Computed values

When Y2FeAl3 [R-3m] is calculated with r2SCAN, the cell volume per atom is 19.4 Å³/atom.
We ran r2SCAN on tetragonal Pd6Tl2B [P4/mmm] and found that its net magnetic moment μ is 0.00 μB per atom.
When BaSrSiS4 [P21/m] is calculated with diffusion Monte Carlo on cohesion (with LDA's fixed nodes, against r2SCAN+rVV10), the diffusion Monte Carlo correction to the cohesive energy is -0.22 eV per atom.
When triclinic Br3Cl [P-1] is calculated with rev-vdW-DF2, the mass per unit volume is 3.53 g cm⁻³ and the decomposition energy ΔEd (compound minus competing phases) is 28 meV atom⁻¹.
When spinel Cu2GeO4 [I41/amd] is calculated with r2SCAN+U, the modulus of rigidity (G) is 61 GPa and the elastic modulus is 157 GPa.
When triclinic Y4Zr3O12 [P-1] is calculated with r2SCAN, the formation energy from the elements is -3.85 eV per atom.
We ran r2SCAN on tetragonal KMn2N2 [I4/mmm] and found that its mass per unit volume is 3.88 g cm⁻³, its decomposition energy ΔEd (compound minus competing phases) is 32 meV atom⁻¹, its cohesive energy per atom is 3.81 eV per atom and its electronic DOS g(EF) is 0.82 per eV per atom.
We ran r2SCAN on tetragonal Ca2Ce2H9 [I4/mmm] (remark: the magnetic order is undecided) and found that its max. atomic moment is 0.90 μ_B, its volume magnetization μ0M is 0.00 T, its magnitude of the spin polarization at the Fermi level is 0.00 % and its energetic preference for ferromagnetism over the lowest-lying alternative ordering is -1 meV per magnetic atom.